Simulation summary

| Crystal | Space group | Case | Theory | Remark | Electron affinity [eV] |
|---|---|---|---|---|---|
| WMoO$_{6}$ | Pm | atomically thin sheet, 2L | rev-vdW-DF2 | doubtful | 7.22 |
| BiAsSeTe$_{2}$ | R3m | atomically thin sheet, 3L | HSE06@PBE | doubtful | 4.50 |